[GGA-PBEsol] TlSe [I4/mcm], (101) surface, 10.3 Å film (remark: doubtful: it includes the strain energy of another functional's geometry): γ_surf = 0.35 J/m^2
[HSE] AsB2Sb [R3m], (11-20) face, 7.0 Å slab: calculated lowest direct band-gap energy E_dir = 1.530 eV
[HSE06@PBE] AsF4N2P [Cm], silicon dopant on a nitrogen site (SiN) (site 1 of 2), 1 in every 6 substituted: calculated energy separation between the highest filled and lowest empty states = 1.782 eV, total spin moment per cell = 1 Bohr magnetons, largest atomic spin magnetic moment = 0.239 Bohr magnetons
[GGA-PBEsol] Al3Co2Ir [P-3m1]: ρ_calc = 8.965 g/cc, average nearest-neighbor distance = 2.465 Å, lattice constant a = 4.082 Å, lattice constant c = 5.020 Å, average distance d_avg from Co to the 8 nearest atoms = 2.495 Å, average distance d_avg from Ir to the 8 nearest atoms = 2.521 Å
[HSEsol] As5Ga4In [Imm2], (100) face, 8.3 Å slab: calculated VBM–CBM gap = 1.67 eV; vs measured: Ga0.8In0.2As (alloy, F-43m): band gap = 1.13 eV (film, 300 K, direct, epitaxial single crystal on (100) GaAs, n = 1e17 to 1e18 cm-3, electroreflectance)
[PET-OMAD-S+D3(BJ) (machine-learned potential)] Al4GaSb5 [Imm2], (100) face, 8.7 Å slab: γ_surf = 0.83 J/m^2
[PBE+D3] AlAs3Ga2 [P3m1], (11-20) face, 10.2 Å slab: E_vac − E_CBM = 4.22 eV
[GGA-PBEsol] indium mononitride: enthalpy of formation = -0.04 eV atom⁻¹; vs measured: formation enthalpy = -17 kJ/mol, or -0.0881 eV/atom
[HSE06@PBE] alpha-germanium(II) telluride [R3m], (11-20) face, 4.2 Å slab: E_vac − E_CBM = 3.85 eV; vs measured: GeTe (R3m): electron affinity = 4.2 eV (2e+20 carriers per cm³, from Al-Al2O3-GeTe junction, tunnelling)
[PET-OMat-S (machine-learned potential)] Al5As3GaP3 [Pmm2]: G_H = 42.70 GPa, Young's modulus (Voigt–Reuss–Hill average) = 107.1 GPa, highest Γ-point phonon frequency of the simulation cell = 420.2 cm^-1, ΔE_mix vs. Pmm2 GaAl5As6 and Pmm2 GaAl5P6 = 7.151 meV atom⁻¹, ν_VRH = 0.254, empirical-model Hv = 6.448 GPa
[SevenNet-l3i5 (machine-learned potential)] LaGeSi [I-4m2]: enthalpy of formation = -0.68 eV atom⁻¹
[PBE+D3] SSeSn [Pm], 2D sheet, 2-layer (remark: doubtful): electron effective mass = 0.34 mₑ